Compound, Case, Method, Remark, ΔE_des of the etch product [eV]
GaF3(01-12) with one added GaF3 unit, "reaction Ga(CH3)2* + F* → GaF(CH3)2(g) at the added Ga atom (originally bonded to 6 F), 2.01 nm² cell", RPBE//r2SCAN+rVV10, not checked against measurements; a state may be metastable, 1.39
α-AlF3(01-12) at its fivefold site, "reaction Al(acnac)* + 2 F* → Al vacancy + AlF2(acnac)(g) (acnac = 4-iminopent-2-en-2-olate) at a top Al atom (originally bonded to 5 F), 1.92 nm² cell", HSE06-D3(BJ)//r2SCAN+rVV10, not checked against measurements, 5.14